homogeneous gas reaction OsO4 + CH4 → OsO2(CH3O)(OH) (addition route)
functional: transition-state theory with Eckart tunneling on ωB97M-V//ωB97X-D3(BJ)
remark: not checked against measurements; may be far slower at low pressure
log10 of the bimolecular rate constant in cm³/(molecule·s) at 100 °C (high-pressure limit): -37.1
log10 of the bimolecular rate constant in cm³/(molecule·s) at 200 °C (high-pressure limit): -32.0
log10 of the bimolecular rate constant in cm³/(molecule·s) at 300 °C (high-pressure limit): -28.5
log10 of the bimolecular rate constant in cm³/(molecule·s) at 400 °C (high-pressure limit): -26.0